Calculations on SnHfPb2O6 (P4/mmm) with DFT-PBE yield a computed Eg of 2.1 eV.
Calculations on a 2D sheet of BiSbTe3 with TPSS yield a computed Eg of 0.9 eV.
Calculations on calcite-type GaBO3 (+2.4% biaxial strain parallel to (0001)) with DFT-PBEsol yield a computed Eg of 3.7 eV.
Calculations on TiSi3C4 (P3m1) with DFT-PBE yield a computed Eg of 1.1 eV.